crystal & symmetry & case & functional & result \\
\hline
Y3Sc2AlN6 & P3m1 & -2.4% uniaxial strain along [11-20] & GGA-PBE & mean transverse strain 0.650 % \\
NaYSi2O6 & P4/mmm & at 4 GPa & PET-OMat-S (machine-learned potential) & volume 9.1 Å³/atom \\
Nb2 Ru3 Ta1 & P4/mmm & -2.4% (100) biaxial strain & r²SCAN & density of states within about 0.2 eV of the Fermi level 0.996 states/eV per atom \\
Al2 La1 Lu1 O6 & P4/mmm & - & r2SCAN+D3(BJ)-ATM & lowest optical phonon at the zone centre (negative if imaginary) -95.70 cm⁻¹ \\